First-principles data

tetragonal TeO2(110)/trigonal CaI2(0001) interface | r²SCAN+rVV10 with HSE06 band edges | VBO (film relative to the substrate): -0.20 eV | CBO (film relative to the substrate): -0.35 eV
α-Pt2Si(100) on top of cubic CdSe(100) | r²SCAN+rVV10 (remark: this method failed a lab check: work of separation) | interface separation energy: 1.43 J/m^2
tetragonal TiAl(110)/orthorhombic CaZrO3(010) | r²SCAN+rVV10 with HSE06 band edges (remark: this method failed a lab check: a barrier's change between two metals on one substrate) | Schottky barrier height for electrons: 1.40 eV | Schottky barrier height for holes: 4.23 eV
a-HfO2/Ta3Au interface | r²SCAN with HSE06 band edges (remark: a learned potential made the glass; doubtful) | Schottky barrier height for holes: 4.007 eV
amorphous La0.9Hf0.1O0.94N0.4 on 4H-SiC | r²SCAN with hybrid band edges (remark: a learned potential made the glass; this method failed a lab check: barrier for electrons) | electron barrier height: -0.216 eV
La(111) on top of YOF(0001) | r²SCAN+rVV10 with HSE06 band edges | Schottky barrier height for electrons: 1.61 eV
interface of In0.625Ga0.375As0.9375P0.0625 with Al0.5In0.5As on InP(110) | HSE06+SOC | CBO (second layer relative to the first layer): 0.532 eV | VBO (first layer relative to the second layer): 0.281 eV | theoretical bandgap of the first layer: 0.606 eV | theoretical bandgap of the second layer: 1.420 eV
orthorhombic CaAg(001) on top of cubic ZnSe(110) | r²SCAN+rVV10 (remark: this method failed a lab check: work of separation) | interface separation energy: 1.28 J/m^2